First-principles data

Calculations on La<sub>2</sub>Pd<sub>2</sub>In intermetallic (P4/mbm) (relaxed using the r2SCAN functional) with PBEsol + Boltzmann transport with a constant mean free path (remark: the same calculation in r2SCAN missed its lab check; the mean Hall coefficient's sign depends on the scattering that is assumed) yield an ordinary weak-field Hall coefficient at 295 K (negative if electron-like) (field along a) of 0.668 ×10⁻¹⁰ m³/C, an ordinary weak-field Hall coefficient at 295 K (negative if electron-like) (field along c) of 3.13 ×10⁻¹⁰ m³/C and an ordinary weak-field Hall coefficient at 295 K (negative if electron-like) (averaged over directions) of 1.49 ×10⁻¹⁰ m³/C. With HSE06 + Boltzmann transport with a constant relaxation time, we obtain for V2Al5Ge5 (Cmcm) (r2SCAN structure, axes a < c < b) (remark: the same calculation in r2SCAN missed its lab check on Hall coefficients for a constant mean free path; the mean Hall coefficient's sign depends on the scattering that is assumed) an ordinary weak-field Hall coefficient at 295 K (negative if electron-like) (field along a) of 0.553 ×10⁻¹⁰ m³/C, an ordinary weak-field Hall coefficient at 295 K (negative if electron-like) (field along b) of -2.72 ×10⁻¹⁰ m³/C, an ordinary weak-field Hall coefficient at 295 K (negative if electron-like) (field along c) of 2.20 ×10⁻¹⁰ m³/C and an ordinary weak-field Hall coefficient at 295 K (negative if electron-like) (averaged over directions) of 0.012 ×10⁻¹⁰ m³/C. With r2SCAN+SOC + Boltzmann transport with a constant mean free path, we obtain for sodium platinum germanide (Na<sub>3</sub>Pt<sub>4</sub>Ge<sub>4</sub>) (I-43m) (relaxed using the r2SCAN functional) (remark: the same calculation in r2SCAN missed its lab check) an ordinary weak-field Hall coefficient at 295 K (negative if electron-like) of 0.266 ×10⁻¹⁰ m³/C. With HSE06 + Boltzmann transport with a constant relaxation time, we obtain for BaPtIn<sub>2</sub> intermetallic (Cmcm) (relaxed using the r2SCAN functional, a the shortest axis and b the longest) (remark: the same calculation in r2SCAN missed its lab check on Hall coefficients for a constant mean free path; the mean Hall coefficient's sign depends on the scattering that is assumed) an ordinary weak-field Hall coefficient at 295 K (negative if electron-like) (field along a) of -2.38 ×10⁻¹⁰ m³/C, an ordinary weak-field Hall coefficient at 295 K (negative if electron-like) (field along b) of 4.94 ×10⁻¹⁰ m³/C, an ordinary weak-field Hall coefficient at 295 K (negative if electron-like) (field along c) of 1.45 ×10⁻¹⁰ m³/C and an ordinary weak-field Hall coefficient at 295 K (negative if electron-like) (averaged over directions) of 1.33 ×10⁻¹⁰ m³/C. Calculations on Pt<sub>3</sub>Tl<sub>2</sub> intermetallic (P6<sub>3</sub>/mmc) (relaxed using the r2SCAN functional) with HSE06 + Boltzmann transport with a constant relaxation time (remark: the same calculation in r2SCAN missed its lab check on Hall coefficients for a constant mean free path; the mean Hall coefficient's sign depends on the scattering that is assumed) yield an ordinary weak-field Hall coefficient at 295 K (negative if electron-like) (field along a) of -24.0 ×10⁻¹⁰ m³/C, an ordinary weak-field Hall coefficient at 295 K (negative if electron-like) (field along c) of 88.6 ×10⁻¹⁰ m³/C and an ordinary weak-field Hall coefficient at 295 K (negative if electron-like) (averaged over directions) of 13.5 ×10⁻¹⁰ m³/C. Calculations on LuNi<sub>4</sub>Sn intermetallic (F-43m) (relaxed using the r2SCAN functional) with LAK + Boltzmann transport with a constant relaxation time (remark: the same calculation in r2SCAN missed its lab check on Hall coefficients for a constant mean free path) yield an ordinary weak-field Hall coefficient at 295 K (negative if electron-like) of 2.47 ×10⁻¹⁰ m³/C. With HSE06 + Boltzmann transport with a constant mean free path, we obtain for BaTiSe3 (P63/mmc) (r2SCAN structure) (remark: the same calculation in r2SCAN missed its lab check; without dispersion, so weakly bound layers or chains may lie too far apart; its Fermi surface is small, so slight doping could change this greatly; this method found a gap on its coarse mesh, which may be false; so anisotropic that a polycrystal's value can lie far from the mean) an ordinary weak-field Hall coefficient at 295 K (negative if electron-like) (field along a) of -119 ×10⁻¹⁰ m³/C, an ordinary weak-field Hall coefficient at 295 K (negative if electron-like) (field along c) of 207 ×10⁻¹⁰ m³/C and an ordinary weak-field Hall coefficient at 295 K (negative if electron-like) (averaged over directions) of -10.5 ×10⁻¹⁰ m³/C. Calculations on hafnium molybdenum silicide (HfMoSi) (Pnma) (at the r2SCAN equilibrium geometry, lattice constants ordered b < a < c) with r2SCAN+SOC + Boltzmann transport with a constant mean free path (remark: the same calculation in r2SCAN missed its lab check; a component's sign depends on the scattering that is assumed) yield an ordinary weak-field Hall coefficient at 295 K (negative if electron-like) (field along a) of 1.32 ×10⁻¹⁰ m³/C, an ordinary weak-field Hall coefficient at 295 K (negative if electron-like) (field along b) of -6.19 ×10⁻¹⁰ m³/C, an ordinary weak-field Hall coefficient at 295 K (negative if electron-like) (field along c) of 2.00 ×10⁻¹⁰ m³/C and an ordinary weak-field Hall coefficient at 295 K (negative if electron-like) (averaged over directions) of -0.961 ×10⁻¹⁰ m³/C.